- Si2CGe [R3m], (11-20) surface, slab thickness = 5.1 Å: PBEsol surface energy γ 0.9 J/m²
- Ba2FeNbO6 [P4/mmm], neutral missing oxygen atom (next to 2 Nb), 30-site supercell, all Δμ = 0 relative to the elemental phases: PBEsol (remark: not the ground state) defect formation energy 5.3 eV